Crystal & Space group & Case & Method & Remark & Result \\
\hline
Zn$_3$Ir & I4/mmm, #139 & with the lattice vectors of Zn$_3$Al & HSE06 & - & density of electronic states g(E) within roughly 0.2 eV on either side of the Fermi level 0.334 states/eV per atom; avg. Fermi velocity v$_F$ 7.976 10⁵ m/s \\
Mg2RuSn & P63/mmc & - & PBEsol+DMFT & - & computed band gap E$_g$ 0.00 eV \\
WTiRh6 & P-6m2 & - & PBEsol & without LO-TO splitting & highest phonon wavenumber at q = 0 (without LO–TO splitting) 262 1/cm \\
TiSiC2 & P3m1 & at 6 GPa & DSH & - & computed smallest valence-to-conduction band gap at the same k-point 1.893 eV \\
Nb$_6$RuAlC$_4$ & P$\bar{6}$m2, #187 & - & PBEsol & - & c$_{33}$ 402.1 GPa; c$_{44}$ 55.21 GPa; ν (Hill average) 0.321; longitudinal sound velocity v$_l$ (polycrystalline) 6.814 km s⁻¹; transverse sound velocity v$_t$ of the polycrystalline aggregate 3.502 km s⁻¹; elastic-constant Debye temperature T$_D$ 496.7 K \\
TaNb$_3$Pt & Cm, #8 & - & PBEsol & - & V/N 17.0 A^3/atom \\
AlBN$_2$ & Pm, #6 & - & r2SCAN+rVV10 & - & lattice constant a 3.122 Å; unit cell dimension b 2.782 Å; cell length c 4.423 Å; ρ$_{calc}$ 2.905 g/cc; mean distance to the closest neighbouring atom 1.529 Å; ∠(a, c) of the conventional cell 101.7 ° \\
SnAuAgIn & I$\bar{4}$m2, #119 & - & r2SCAN-L & - & V/N 21.6 A^3/atom \\